DFT results

crystal; functional; electron barrier [eV]; hole barrier [eV]
Ge(111) covered by Y5Si3; r²SCAN with HSE06 band edges; 0.37; 0.28